Calculated properties

1. reaction 3 [MoF5]2(g) → Mo(s) + 5 MoF6(g): RPBE//rev-vdW-DF2 (remark: this method missed its lab check, putting depositions too far uphill) ΔEel for the reaction -0.28 eV, ΔG_rxn (200 °C, each gas at 1 bar) -1.12 eV, ΔG_rxn (300 °C, each gas at 1 bar) -1.27 eV, ΔG_rxn (400 °C, each gas at 1 bar) -1.41 eV
2. reaction NbH3Cp2(g) + 2 SiHCl3(g) + 11/6 H2(g) → NbSi2(s) + CpH(g) + 5/3 CH3CCH(g) + 6 HCl(g): r2SCAN+rVV10//rev-vdW-DF2 (remark: this method missed its lab check, putting depositions too far uphill) ΔEel for the reaction 6.60 eV, ΔG_rxn (200 °C, each gas at 1 bar) 3.69 eV, ΔG_rxn (300 °C, each gas at 1 bar) 3.07 eV, ΔG_rxn (400 °C, each gas at 1 bar) 2.47 eV
3. reaction Rh(EtCp)(cod)(g) + 30 H2O(g) → Rh(s) + 15 CO2(g) + 81/2 H2(g), cod: 1,5-cyclooctadiene: optB88-vdW//rev-vdW-DF2 (remark: this method missed its lab check, putting depositions too far uphill) ΔEel for the reaction 13.09 eV, ΔG_rxn (200 °C, each gas at 1 bar) -6.88 eV, ΔG_rxn (300 °C, each gas at 1 bar) -9.54 eV, ΔG_rxn (400 °C, each gas at 1 bar) -12.31 eV
4. reaction TiBr4(g) + 1/2 Si2Cl6(g) + 7/2 H2(g) → TiSi(s) + 4 HBr(g) + 3 HCl(g): rev-vdW-DF2 (remark: this method missed its lab check, putting depositions too far uphill) ΔEel for the reaction 5.50 eV, ΔG_rxn (200 °C, each gas at 1 bar) 4.04 eV, ΔG_rxn (300 °C, each gas at 1 bar) 3.75 eV, ΔG_rxn (400 °C, each gas at 1 bar) 3.46 eV